DFT results

short-circuited TaN(111)/Hf₀.₅Zr₀.₅O₂(001)/TaN(111) capacitor with a polar Pca2_1 film and Ta-terminated electrodes, 8 cation planes thick, ordered alloy, rock-salt TaN strained to fit the film, abrupt single-domain model, polarization counted from cubic fluorite, with 1/2 O removed and 1/2 N added for each outermost cation at its top interface by RPBE on r²SCAN+rVV10 geometries (remark: not checked against measurements; an electrode reconstructed) => excess energy of the P↑ state over the P↓ state 0.78 J m⁻²
β-Si3N4(0001) with 6.0 NH2 and 6.0 NH per nm², band of the antisymmetric N-H stretch of weakly hydrogen-bonded NH2 bonded to Hf and Si (one mode per cell) at the reacting site after the step N-H* + HfBr4 → N-HfBr3* + HBr, 1.5 nm² cell by GGA-PBEsol (remark: such values missed their lab check in r2SCAN+rVV10; the product may have lower forms) => ω_harm 3409 1/cm
amorphous oxide with a metal composition of In:Ga:Zn = 1:3:6, Zn atom (bonded to 4 O at 1.92 to 2.05 Å) (the lower in coupling of 2 such), pristine, quenched model 7 by r²SCAN (remark: such values missed their lab check; a learned potential made the glass; the sign means little, as η is near 1) => nuclear quadrupole coupling constant C_Q of ⁶⁷Zn 20.9 MHz, EFG asymmetry parameter η 0.94
SiH₃Cl* → SiH₂Cl* + H* on Si/Ti-terminated Ti₅Si₃(0001) by rev-vdW-DF2 (remark: this method missed its lab check; the program warned about an electronic state; the saddle has no imaginary mode on a rigid slab; the barrier may be too low, as DFT didn't follow the whole path; it probably has a faster way to split) => activation barrier relative to the adsorbed reactant 0.33 eV
a free-standing (110) film of 6 cation layers cut from rutile (P42/mnm) GeO2, 2×1 cell, bare, doped with 2 Sc for Ge and 1 O vacancy per 36 Å² cell, dopants in the second cation layer by PBEsol on r²SCAN+rVV10 geometries (remark: the same calculation in r2SCAN+rVV10 missed its lab check) => segregation energy from the film center, negative if favorable -0.213 eV per Sc
carbon (Fd3̄m), point defect Co(C), charge -1, spin 1, about C3v symmetry, nucleus: C with 4 C at 1.52 to 1.55 Å, 3.91 Å from the atom with the most spin, mean of 6 alike by DD-PBE0 on HSE06 geometries => A_iso(¹³C) 12.1 MHz, axial component b of the carbon-13 hyperfine tensor (A∥ = a + 2b) 1.25 MHz, ∫(ρ↑ − ρ↓) dV over the atom's Voronoi cell 0.019 electrons
BN (F-43m), N on B's site at the perfect screw dislocation, Burgers vector 1/2⟨110⟩, line along ⟨110⟩, lowest core structure found, one defect per 10.2 Å of line by r²SCAN => nearest-neighbour distance of N in the bulk, charge state 0 1.44 Å, q_Löwdin(N), bulk, defect charge 0 0.05 e, relaxation volume in the bulk, charge state 0 2.0 Å3
clean Ge(100)-p(2×2) buckled-dimer surface after addition of 6.3 O atoms per nm², recoil ejection of GeO from the surface, kick along the outward normal to the group GeO as a whole with ligands that it shared with its neighbours, which has 1 Ge-O and 1 O-Ge bonds to the surface and whose Ge is outermost, 1.28 nm² cell at 0 K by r²SCAN => pre-recoil Ge–O bond distance between the kicked species and the surface 1.80 Å, pre-recoil O–Ge bond distance between the kicked species and the surface 1.78 Å, Ge–O distance inside the group before the recoil kick 1.81 Å, initial net Bader charge of the group 0.03 e, mean Bader charge on the bonded O neighbors before the kick -1.19 e
m-hafnium oxide, V(O)-Nb(Hf), charge 0, spin 1/2, on the O site with 4 Hf at a mean 2.20 Å, about C1 symmetry, nucleus: Hf with 6 O at 2.06 to 2.19 Å, 3.35 Å from the atom with the most spin by r²SCAN on HSE06 geometries (remark: hardly checked against measurements for such a metal; the isotropic part lacks core polarization) => A_iso(¹⁷⁷Hf) -24.4 MHz, dipolar ¹⁷⁷Hf hyperfine coupling constant T (A∥ = a_iso + 2T) -1.54 MHz
a-In-Ga-Zn-O (In:Ga:Zn = 1:3:2) containing an O_i defect, at a site where it rests at charge 0 as a peroxide ion, with O bonded to Ga at 1.94 Å, Ga at 2.12 Å, and O bonded to Zn at 2.02 Å, Ga at 2.16 Å, Zn at 2.19 Å, Fermi level at the conduction band minimum, against ½O2 by r²SCAN (remark: a learned potential made the glass; not checked against measurements, and a related check on crystals missed; one site in one model) => formation energy at charge 0 0.74 eV, formation energy at charge -2 -2.34 eV
α-cristobalite SiO₂(101) slab bearing 4.9 single silanols (≡Si-OH) per square nanometer of surface, band of the antisymmetric deformation of CH3 bonded to C (2 modes per cell) at the reacting site after the step Hf-O-H* + ZnEt2 → Hf-O-ZnEt* + C2H6 (earlier: HfCl4 binds at O-H and loses Cl as HCl, then H2O replaces the grafted group's Cl with OH, releasing HCl (three times)), A_cell = 1.6 nm² by rev-vdW-DF2 (remark: not checked against measurements; the product may have lower forms) => surface-normal component of the infrared intensity per cell 3.4 km/mol
V_Si near the Si₄O₅N₂/Si(001) interface, 0.6 Å from interface 2 into the Si, bonds to 2 O and 2 Si by r²SCAN (remark: one site in one model; a metastable level in HSE06; a nearby site is lower; a lower state of another sort isn't counted; the defect moves or rebonds away from this site; includes a wider rearrangement of the stack; its rebonding leaves an atom further out short of a bond; the same calculation in HSE06 missed its lab check) => -1/-2 trap level above the silicon valence band edge 0.76 eV
monoclinic gallium oxide, point defect Si(O), Wyckoff position 4i, 3-fold coordinated by Ga, average bond length 1.87 Å by r²SCAN => Bader charge of the Si atom in charge state +6 3.33 e
amorphous Ga-Zn-O with Ga:Zn = 1:2, O atom (neighbours Zn at 1.90 Å (which has 4 O), Zn at 1.93 Å (4 O), Zn at 1.98 Å (4 O), Zn at 2.08 Å (4 O)), quenched structure 7 without defects, reorganized into a lower-energy form, spectrum broadened by 1 eV, energy scale aligned using the measured ZnO peak by LAK with a full core hole on r²SCAN geometries (remark: not checked against measurements; a learned potential made the glass) => O K-edge absorption cross section at the 1st of 4 peaks 0.91 Mb, σ_peak (O K-edge, 2nd of 4 peaks) 0.84 Mb, σ_abs at the 3rd of 4 O K-edge peaks 0.55 Mb, O K-edge NEXAFS peak height (absolute cross section, 4th of 4 peaks) 0.44 Mb
amorphous In-Ga-O with In:Ga = 3:1, In atom (neighbours O at 2.06, 2.13, 2.16 and 2.19 Å; H at 1.87 Å; nearest metal Ga at 3.14 Å; 1.87 Å from the defect) at interstitial H (charge -1; as H on metal; nearest metals In at 1.9 Å, In at 2.0 Å, Ga at 2.7 Å, In at 3.2 Å and In at 3.2 Å) by r²SCAN (remark: not checked against measurements; a learned potential made the glass; usually not the lowest form at this charge; includes a lasting rearrangement of the glass; without the cell's charged background, about 0.2 eV higher per unit of positive charge; with the core hole its sign may differ) => initial-state In 1s core-level shift (CLS) from the mean In binding energy in the defect-free film 0.21 eV, change in the atom's initial-state In 1s binding energy on introducing the defect -0.19 eV
titanium aluminide (P4/mmm), L1₀, equal biaxial tensile strain in (100), normal direction relaxed by r²SCAN (remark: run without spin, though a magnetic state lies lower at the highest stress) => perpendicular strain ε⊥ at an in-plane biaxial strain of 10% -11.8 %, perpendicular strain ε⊥ at an in-plane biaxial strain of 10.5% -12.6 %, perpendicular strain ε⊥ at an in-plane biaxial strain of 11% -13.6 %, perpendicular strain ε⊥ at an in-plane biaxial strain of 12% -16.6 %
ordered GeSe₀.₂₅S₀.₇₅ (P1̄), point defect K(Ge), ordered compound, not a random alloy, Wyckoff site 2i, 3 × S at d_avg = 2.44 Å by DD-RSH-CAM => K–S nearest-neighbour bond length for charge -1 2.97 Å, off-centre displacement of the K atom at charge -1 0.45 Å
hafnium silicate (I4₁/amd), F(O)-Al(Si), charge -1, spin 1/2, about Cs symmetry, nucleus: Al with 3 O at 1.70 Å and 1 F at 1.74 Å, part of the defect, 3.84 Å from the atom with the most spin by PBEsol on HSE06 geometries (remark: this charge is never the stable one) => quadrupole coupling constant CQ(²⁷Al) 15.0 MHz, ∫(ρ↑ − ρ↓) dV over the atom's Voronoi cell 0.001 electrons
short-circuited Ag/PbZr₀.₅Ti₀.₅O₃/Ag heterostructure (tetragonal P4mm film, all layers (001)-oriented), 16 cation planes thick, ending in (Zr,Ti)O2 below and PbO above, ordered alloy, fcc Ag strained to fit the film, single domain, polarized away from the top interface by PBEsol on r²SCAN+rVV10 geometries (remark: not checked against measurements; an interface reacted; a band edge may be pinned at the Fermi level) => E⊥ in the film (normal to the film plane, negative if opposing P) -3.9 MV/cm
OH- and H-passivated Si(100)-2×1 (one of each per dimer, OH lining one side of the row and H the other), P atom (in Cl2P; bonded to 2 Cl, and to Si of the surface) of reacted PCl3 (split into Cl2P (on Si) and Cl (on Si)), adsorbed at an areal density of 0.85/nm² by HSE06 ΔSCF on r²SCAN+rVV10 geometries (remark: not checked against measurements; the surface is metastable, as it has a lower form; other products may be lower; less sure, as electrons probably drifted into a level that the hole pulls down) => shift in P 2p3/2 core ionisation energy relative to phosphorus attached to 3 Cl in PCl₃ gas -3.82 eV
decomposition of N(CH₃)₂* to CH₃NCH₂* + H* over silicon-terminated NbSi₂(101̄2) with preadsorbed nitrogen (5.9 atoms/nm²), lateral cell area: 1.53 nm² by optB88-vdW//rev-vdW-DF2 (remark: not checked against measurements; the surface itself rearranges; the layer rearranges into a lower form than its reference; the layer has a lower arrangement that the search missed) => reaction energy with each species adsorbed separately 0.06 eV
Al₃Ir (P6₃/mmc), cleavage along the (0001) plane, isotypic with Na₃As, fracture between layers 1.24 Å apart, Al exposed on both fracture faces by PBEsol on rescaled r²SCAN geometries (remark: not checked against measurements) => rigid W_sep (both faces together, unrelaxed) 3.34 J m⁻², ideal cleavage strength (rigid separation, estimated at the opening where the r2SCAN stress peaks) 23.0 GPa
Gd-doped monoclinic HfO₂ (P21/c) with Gd on 6.25% of cation sites and charge-compensating vacancies on 1.56% of O sites, film constrained in plane to the (001) net of the polar phase, biaxially strained by -1%, own lowest-energy orientation, alloy modeled by one Hf₃₀Gd₂O₆₃ SQS by r²SCAN+rVV10 (remark: not checked against measurements) => ΔE vs. polar Pca21 film -15.3 meV per formula unit
4H-silicon carbide, carbon vacancy next to a vanadium dopant on a silicon site, at h-C and h-Si lattice sites, total magnetization 2 μB for q = +1 and 1 μB for q = 0 by r²SCAN + one-dimensional multiphonon theory with HSE06 coupling (remark: the spin is unsure; from an extrapolated curve; other routes probably dominate; such values missed their lab check badly, and real capture can be far faster) => electron capture cross-section σn at 300 K via direct multiphonon emission, defect charge q = +1 before capture 5.1e-20 cm²
titanium monosilicide (Pnma), I bound to the Si vacancy, 7 Ti and 3 Si around the I atom, energy to form the vacancy counted, I2 gas as the I source, removed Si placed in a pure Si reservoir by PBEsol on rescaled r²SCAN geometries (remark: not checked against measurements) => solution energy E_sol excluding zero-point energy 3.88 eV, solution energy E_sol with r²SCAN ZPE 3.90 eV
amorphous oxide with a metal composition of In:Ga:Zn = 2:1:3, In atom (bonded to 5 O at 2.06 to 2.37 Å), pristine, quenched model 3 by HSE06 on r²SCAN geometries (remark: such values missed their lab check, which had only other elements; a learned potential made the glass) => ¹¹⁵In C_Q 211 MHz
aluminum antimonide (F4̄3m), substitutional O on the Sb site at the Al-core 90° Shockley partial, Burgers vector 1/6⟨112⟩, line along ⟨110⟩, glide plane (111), core structure: glide set, with the double-period reconstruction, one defect per 17.5 Å of line by r²SCAN => nearest-neighbour distance of O in the bulk, charge state -1 1.87 Å, q_Löwdin(O), bulk, defect charge -1 -0.82 e
amorphous oxide with a metal composition of In:Ga:Zn = 2:1:1, In atom (bonded to 4 O; 3.85 Å from the defect) at an O vacancy with one H 2.6 Å away (charge -1; as H on metal; the missing O was bonded to 3 In; the metals nearest to the vacant site are In at 1.7 Å, In at 1.8 Å, In at 2.3 Å, In at 3.1 Å and Ga at 3.4 Å) by HSE06 on r²SCAN geometries (remark: such values missed their lab check, which had only other elements; a learned potential made the glass; it may ionize in a larger cell; metals trap two of the electrons, and in HSE06 such forms are almost never as stable as charge +1) => ¹¹⁵In C_Q 152 MHz
Zr on Ta's site in amorphous Ta4N, mean over sites by RPBE on r²SCAN geometries (remark: not checked against measurements; a learned potential made the glass) => substitution energy relative to bulk Zr and bulk Ta 0.03 eV
rutile titanium dioxide, point defect Mo(Ti), total magnetic moment 0 μB for q = +2 and 1 μB for q = +1 by DD-r²SCAN (remark: depends on the cell's size; such values missed their lab check) => Eem^vert (e⁻ capture, initial q = +2) 0.20 eV, vertical photoionization energy for electron emission from charge state +1 2.29 eV
HfF₄(100) surface, ligand transfer F* + AlCl(CH3)2 → Cl* + AlF(CH3)2, which hands Cl to a top Hf atom (originally bonded to 6 F), A = 1.52 nm² per surface cell by RPBE//r²SCAN+rVV10 (remark: not checked against measurements) => ΔE of the deepest bound state found vs. the separated reactants -0.33 eV, reaction energy from the most stable bound state found to the separated products 0.48 eV
amorphous oxide with a metal composition of In:Ga:Zn = 3:2:1, O atom (bonded to 3 In and 1 Ga; 3.45 Å from the defect) at interstitial H (charge +1; as a hydroxyl; nearest metals Ga at 2.4 Å, In at 2.6 Å, Ga at 2.7 Å, Ga at 2.7 Å and In at 3.2 Å) by LAK on r²SCAN geometries (remark: such values missed their lab check; a learned potential made the glass) => ¹⁷O NMR quadrupolar coupling parameter C_Q 2.57 MHz